DFT results

[hybrid DFT (HSE06)] sinoite (Si2ON2): calculated least direct gap = 6.68 eV
[hybrid DFT (HSE06)] CsHfF5 (P4/mmm): calculated least direct gap = 8.71 eV
[hybrid DFT (HSE06)] Tl2SiCl6 (Fm-3m): calculated least direct gap = 4.35 eV
[hybrid DFT (HSE06)] Cd3TeO6 (R3): calculated least direct gap = 2.39 eV, density = 7.20 g/cm³, energy above competing phases = 31 meV/atom
[hybrid DFT (HSE06)] Lu2CI2 (R-3m): calculated least direct gap = 1.76 eV
[hybrid DFT (HSE06)] MgGaBr3 (R-3): calculated least direct gap = 4.03 eV
[hybrid DFT (HSE06)] NaGe2H2(OH) (R-3m): calculated least direct gap = 1.94 eV
[DFT (r2SCAN)] CaBiO2Br (Cmcm): calculated least direct gap = 4.15 eV